{"formula": "CsUCuSe3", "sg": "Cmcm", "case": "+0.5% biaxial strain parallel to (100)", "xc": "DFT-PBEsol", "longest U–X distance (X = first-shell neighbor) [angstrom]": 2.809, "perpendicular strain ε⊥ along the (100) normal [%]": -0.179}